First-principles data

one Cu atom on free-standing graphene with a divacancy whose 4 rim atoms each carry one H / rev-vdW-DF2 on r²SCAN+rVV10 geometries (remark: the same calculation in r2SCAN+rVV10 missed its lab check) / binding energy (at its deepest site, against the free atom, positive if bound) 0.77 eV / energy relative to the free atom (at the transition state for passing through) 0.19 eV / energy relative to an adatom on the pristine sheet (at its deepest site) -0.38 eV / energy relative to an adatom on the pristine sheet (at the transition state for passing through) 0.58 eV
one Mn adatom on freestanding intact graphene with the in-plane lattice expanded by 4% biaxially / r²SCAN+rVV10 (remark: this method missed its lab check; may not be converged) / binding energy (at its deepest site, against the free atom, positive if bound) 0.74 eV / energy relative to the free atom (at the transition state for passing through) 4.89 eV / energy relative to bulk Mn (at its deepest site) 2.72 eV / energy relative to bulk Mn (at the transition state for passing through) 8.35 eV